Computed values

Q: What does r2SCAN, an upper bound give for KAlTiO4 [I-4]?
A: The potential well depth ΔE of the polar state is 0.0 meV per atom and the ferroelectric switching barrier is 0.0 meV per atom.